Al2O3 on the As-terminated In0.5Ga0.5As(001) surface, As dangling bond (backed by one As, one Ga and one In) (charge -1; 1.0 Å into the In0.5Ga0.5As from the interface; nearest its centre are As at 0.0 Å, Ga at 2.5 Å and As at 2.5 Å) in a stack by PBEsol on HSE06 geometries (remark: atoms' shifts narrowly missed their lab check; one small model of the interface; the alloy is an ordered stand-in) -> initial-state As 3d binding-energy shift caused by the defect (one atom 0.0 Å from the defect's centre) -0.84 eV, initial-state Ga 2p binding-energy shift caused by the defect (one atom 2.5 Å from the defect's centre) -0.40 eV, initial-state As 3d binding-energy shift caused by the defect (one atom 2.5 Å from the defect's centre) -0.37 eV, initial-state In 3d binding-energy shift caused by the defect (one atom 2.6 Å from the defect's centre) -0.36 eV, initial-state O 1s binding-energy shift caused by the defect (one atom 3.3 Å from the defect's centre) -0.27 eV, initial-state O 1s binding-energy shift caused by the defect (one atom 3.4 Å from the defect's centre) -0.05 eV